Formula  Space group  Case  Functional  Λ_median of heat-carrying phonons [nm]  Median phonon group velocity (heat-carrying modes) [km/s]  Median relaxation time τ of the heat carriers [ps]
monoclinic CoTeO4  P2/m, no. 10  absolute temperature 600 K  r2SCAN+U+rVV10  15  3.8  3.7
BaFeF5  P21/c  at 300 K  r2SCAN+U  12  2.0  5.4
rhombohedral AlSiTe  R-3m, no. 166  absolute temperature 600 K  r2SCAN+rVV10  44  2.5  24
rhombohedral InAsO3  R3m, no. 160  absolute temperature 600 K  r2SCAN  23  2.4  8.8
rhombohedral Mn3WO6  R3, no. 146  absolute temperature 300 K  r2SCAN+U  36  2.8  9.4
trigonal Cs2PdC2  P-3m1, no. 164  absolute temperature 300 K  r2SCAN  15  6.6  2.6
wurtzite magnesium selenide  P63mc, no. 186  absolute temperature 300 K  r2SCAN+rVV10  81  2.2  30
Ba4AgCuO6  Cmcm  at 600 K  r2SCAN  16  2.3  6.8